wurtzite-structure AlN (ε = 0% (biaxial), (0001) film, collective wurtzite-to-wurtzite inversion via the layered-hexagonal geometry) was studied in r2SCAN+rVV10, where its cell volume per cation at the saddle point equals 18.31 Å3, its c/a ratio at the transition state equals 1.414 and its computed E_gap (at the transition state) equals 4.33 eV.
Within r2SCAN+rVV10, (Zn, V)-codoped w-AlN with Zn on 16.7% and V on 8.33% of cation sites (stress-free, single Al₃₆Zn₈V₄N₄₈ special quasirandom structure, collective polarization reversal through the hexagonal-BN-like intermediate) is found to have a cell volume per cation at the saddle point of 20.06 Å3 and a c/a ratio at the transition state of 1.276.
Sr-doped monoclinic ZrO₂ (P21/c) with Sr on 6.25% of cation sites and charge-compensating vacancies on 3.12% of O sites (lattice-matched to the polar phase's (001) plane under -2% biaxial strain, own minimum-energy orientation, cation disorder from a single Zr₃₀Sr₂O₆₂ SQS) was studied in r2SCAN+rVV10, where its V per cation equals 34.60 Å3 and its in-plane film stress, averaged over the two in-plane directions (tensile > 0) equals -8.2 GPa.
Within r2SCAN+rVV10, polar orthorhombic (Pca21) HfO2 with Gd on 6.25% of the cation sites and compensating vacancies on 1.56% of the O sites ((111) film at +2% biaxial strain, one quasi-random Hf30Gd2O63 cell) is found to have a V per cation of 34.32 Å3, an avg. polar displacement of anions vs. ideal fluorite lattice sites of 0.251 angstrom and an in-plane film stress, averaged over the two in-plane directions (tensile > 0) of 6.5 GPa.
Pca2₁ ZrO₂ (biaxial strain 0% in the (001) film plane, domain-wall-free polarization switching through the t-phase) was studied in r2SCAN+rVV10, where its cell volume per cation at the saddle point equals 34.00 Å3 and its computed E_gap (at the transition state) equals 4.73 eV.
(Mg, Zr)-codoped w-Al₀.₇₅Sc₀.₂₅N with Mg on 2.08% and Zr on 2.08% of cation sites (fully relaxed, single Al₃₄Sc₁₂ZrMgN₄₈ SQS) was studied in r2SCAN+rVV10, where its V per cation equals 22.72 Å3, its lattice constant ratio (c/a) equals 1.549 and its average internal parameter u equals 0.3917.
Within r2SCAN+rVV10, polar orthorhombic ZrO₂ (space group 29) with cation-site In at 12.5% and compensating O vacancies on 3.12% of the O sublattice (fully relaxed, single Zr₂₈In₄O₆₂ SQS) is found to have a V per cation of 34.15 Å3 and an avg. polar displacement of anions vs. ideal fluorite lattice sites of 0.241 angstrom.
Within r2SCAN+rVV10, polar orthorhombic (Pca21) Hf0.5Zr0.5O2 with Sc on 6.25% of the cation sites and Ta on 6.25% of the cation sites (stress-free, one quasi-random Hf14Zr14Sc2Ta2O64 cell, uniform polarization reversal through the tetragonal structure) is found to have a cell volume per cation at the saddle point of 33.38 Å3 and a computed E_gap (at the transition state) of 4.37 eV.
Within r2SCAN+rVV10, layered hexagonal Al₀.₆₇Sc₀.₃₃N doped with 8.33 cat% B, held flat (-1% biaxial strain relative to the wurtzite phase's (0001) plane, one Al₂₈Sc₁₆B₄N₄₈ SQS cell) is found to have a V per cation of 20.87 Å3, a lattice constant ratio (c/a) of 1.453 and an in-plane film stress, averaged over the two in-plane directions (tensile > 0) of -17.8 GPa.
wurtzite AlN doped with 16.7% Lu on the cation sites ((0001) thin film under +1% biaxial strain, one quasirandom Al₄₀Lu₈N₄₈ supercell) was studied in r2SCAN+rVV10, where its V per cation equals 22.73 Å3, its lattice constant ratio (c/a) equals 1.545, its average internal parameter u equals 0.3904 and its in-plane film stress, averaged over the two in-plane directions (tensile > 0) equals 3.6 GPa.
polar o-ZrO₂ co-doped on the cation sublattice with Ba (3.12%) and Ta (6.25%) (fully relaxed, single Zr₂₉Ta₂BaO₆₄ SQS) was studied in r2SCAN+rVV10, where its V per cation equals 34.22 Å3 and its avg. polar displacement of anions vs. ideal fluorite lattice sites equals 0.293 angstrom.
Within r2SCAN+rVV10, polar Pca2₁ ZrO₂ with cation-site Sc and anion-site F fractions of 3.12% and 1.56% respectively (mechanically free, single SQS configuration Zr₃₁ScO₆₃F, uniform polarization flip, spacer layers turn polar and polar layers turn into spacers) (remark: another path to the same state is lower) is found to have a cell volume per cation at the saddle point of 36.54 Å3 and a computed E_gap (at the transition state) of 5.03 eV.
Within r2SCAN+rVV10, polar orthorhombic HfO₂ (space group 29) with cation-site Sr at 3.12% and compensating O vacancies on 1.56% of the O sublattice (Hf₃₁SrO₆₃ SQS (one configuration), (001) film strained biaxially by +1%, collective polarization reversal, anions crossing the cation planes, Pbcm-mediated) is found to have a cell volume per cation at the saddle point of 32.90 Å3 and a computed E_gap (at the transition state) of 3.72 eV.
germanium-doped ZrO₂ in the polar Pca2_1 phase, Ge on 6.25% of cation sites ((001) film, ε_xx = ε_yy = -2%, single SQS cell (Zr₃₀Ge₂O₆₄), lowest unconstrained switching pathway found, 32 f.u. switched) was studied in r2SCAN+rVV10, where its cell volume per cation at the saddle point equals 32.98 Å3 and its computed E_gap (at the transition state) equals 4.39 eV.
Pca2₁ Hf₀.₅Zr₀.₅O₂ ((011) thin film under -1% biaxial strain, one quasirandom Hf₁₆Zr₁₆O₆₄ supercell) was studied in r2SCAN+rVV10, where its V per cation equals 33.13 Å3, its avg. polar displacement of anions vs. ideal fluorite lattice sites equals 0.293 angstrom and its in-plane film stress, averaged over the two in-plane directions (tensile > 0) equals -3.8 GPa.
Within r2SCAN+rVV10, rock salt GaN with Hf on 18.8% of the cation sites and compensating vacancies on 6.25% of the cation sites (stress-free, one quasi-random Ga36Hf9N48 cell) is found to have a V per cation of 19.98 Å3.
Ce-doped antipolar orthorhombic Pbca ZrO₂ with 37.5% of the cation sites occupied by Ce (fully relaxed, single Zr₂₀Ce₁₂O₆₄ SQS) was studied in r2SCAN+rVV10 (remark: the antipolar phase is strongly distorted), where its V per cation equals 36.52 Å3.
Within r2SCAN+rVV10, cerium-doped HfO₂ in the polar Pca2_1 phase, Ce on 6.25% of cation sites ((111) thin film under +2% biaxial strain, one quasirandom Hf₃₀Ce₂O₆₄ supercell) is found to have a V per cation of 34.42 Å3, an avg. polar displacement of anions vs. ideal fluorite lattice sites of 0.261 angstrom and an in-plane film stress, averaged over the two in-plane directions (tensile > 0) of 7.1 GPa.
Within r2SCAN+rVV10, t-phase ZrO₂ (P42/nmc) with 6.25% Al (cation-site basis) and 1.56% compensating O vacancies (O-site basis) (lattice-matched to the polar phase's (111) plane under +1% biaxial strain, own minimum-energy orientation, cation disorder from a single Zr₃₀Al₂O₆₃ SQS) is found to have a V per cation of 33.66 Å3 and an in-plane film stress, averaged over the two in-plane directions (tensile > 0) of 2.4 GPa.
Within r2SCAN+rVV10, antipolar orthorhombic (Pbca) HfO2 with uncompensated vacancies on 3.12% of the O sites (clamped to the polar phase's (001) plane at 0% biaxial strain, in its own lowest orientation, Hf32O62 cell) is found to have a V per cation of 32.72 Å3 and an in-plane film stress, averaged over the two in-plane directions (tensile > 0) of -0.1 GPa.
layered hexagonal AlN doped with 8.33 cat% Sc, held flat (+1% biaxial strain relative to the wurtzite phase's (0001) plane, one Al₄₄Sc₄N₄₈ SQS cell) was studied in r2SCAN+rVV10, where its V per cation equals 19.04 Å3, its lattice constant ratio (c/a) equals 1.376 and its in-plane film stress, averaged over the two in-plane directions (tensile > 0) equals -26.0 GPa.
Within r2SCAN+rVV10, wurtzite Al0.75Sc0.25N with Ga on 16.7% of the cation sites ((0001) film at -2% biaxial strain, one quasi-random Al28Sc12Ga8N48 cell, lowest unconstrained path found for polarization reversal in 48 formula units) is found to have a cell volume per cation at the saddle point of 22.68 Å3, a c/a ratio at the transition state of 1.655 and a computed E_gap (at the transition state) of 3.65 eV.
non-polar orthorhombic (Pbcn) HfO2 with Gd on 3.12% of the cation sites and Nb on 3.12% of the cation sites (stress-free, one quasi-random Hf30GdNbO64 cell) was studied in r2SCAN+rVV10, where its V per cation equals 36.55 Å3.
Within r2SCAN+rVV10, tetragonal (P42/nmc) ZrO2 with uncompensated vacancies on 3.12% of the O sites (stress-free, Zr32O62 cell) is found to have a V per cation of 33.44 Å3.
wurtzite Al₀.₆₇Sc₀.₃₃N with Zn on 6.25% of the cation sites and compensating vacancies on 2.08% of the N sites (stress-free, single Al₂₉Sc₁₆Zn₃N₄₇ special quasirandom structure, collective polarization reversal through the hexagonal-BN-like intermediate) was studied in r2SCAN+rVV10, where its cell volume per cation at the saddle point equals 22.32 Å3, its c/a ratio at the transition state equals 1.300 and its computed E_gap (at the transition state) equals 0.73 eV.
t-phase Hf₀.₅Zr₀.₅O₂ (P42/nmc) with 6.25% Al (cation-site basis) and 1.56% compensating O vacancies (O-site basis) (lattice-matched to the polar phase's (111) plane under -3% biaxial strain, own minimum-energy orientation, cation disorder from a single Hf₁₅Zr₁₅Al₂O₆₃ SQS) was studied in r2SCAN+rVV10 (remark: the tetragonal cell is distorted, and is tetragonal only on average), where its V per cation equals 33.42 Å3 and its in-plane film stress, averaged over the two in-plane directions (tensile > 0) equals -0.2 GPa.
tetragonal ZrO₂ in P42/nmc with Y at 3.12% and Sc at 3.12% of the cation sites and O vacancies at 1.56% of the O sites for charge neutrality (fully relaxed, single Zr₃₀YScO₆₃ SQS) was studied in r2SCAN+rVV10, where its V per cation equals 33.56 Å3.
Within r2SCAN+rVV10, polar orthorhombic (Pca21) ZrO2 with Y on 12.5% of the cation sites and compensating vacancies on 3.12% of the O sites, with the dopants filling adjacent cation planes in turn, normal to the polar phase's b axis (stress-free, Zr28Y4O62 cell, lowest unconstrained path found for polarization reversal in 32 formula units) (remark: the polar phase is strongly distorted) is found to have a cell volume per cation at the saddle point of 34.32 Å3 and a computed E_gap (at the transition state) of 4.34 eV.
Within r2SCAN+rVV10, wurtzite-phase Al₀.₆₇Sc₀.₃₃N in which 4.17% vacancies on the cation sublattice are compensated by 4.17% vacancies on the nitrogen sublattice (fully relaxed, single Al₃₀Sc₁₆N₄₆ SQS) is found to have a V per cation of 22.52 Å3, a lattice constant ratio (c/a) of 1.402 and an average internal parameter u of 0.4397.
Within r2SCAN+rVV10, polar orthorhombic ZrO₂ (space group 29) with cation-site Ca at 3.12% and compensating O vacancies on 1.56% of the O sublattice (biaxially strained (+2%) (111) film, single Zr₃₁CaO₆₃ SQS, coherent polarization reversal by exchange of the polar and nonpolar spacer layers) is found to have a cell volume per cation at the saddle point of 34.62 Å3 and a computed E_gap (at the transition state) of 4.18 eV.
Within r2SCAN+rVV10, polar orthorhombic (Pca21) ZrO2 with Y on 12.5% of the cation sites, Si on 6.25% of the cation sites and compensating vacancies on 3.12% of the O sites (stress-free, one quasi-random Zr26Y4Si2O62 cell, lowest unconstrained path found for polarization reversal in 32 formula units) is found to have a cell volume per cation at the saddle point of 33.94 Å3 and a computed E_gap (at the transition state) of 3.80 eV.
wurtzite Al0.75Sc0.25N with Y on 16.7% of the cation sites ((0001) film at -1% biaxial strain, one quasi-random Al28Sc12Y8N48 cell) was studied in r2SCAN+rVV10, where its V per cation equals 24.43 Å3, its lattice constant ratio (c/a) equals 1.544, its average internal parameter u equals 0.3940 and its in-plane film stress, averaged over the two in-plane directions (tensile > 0) equals -2.5 GPa.